Calculated properties

compound  theory  remark  solute segregation energy from the preferred site in bulk iridium (negative for binding) [eV]
S diffusion in fcc Ir along the Σ3 (112) symmetric tilt grain boundary with tilt axis [1-10]  RPBE  the same calculation in r2SCAN missed its lab check  -1.05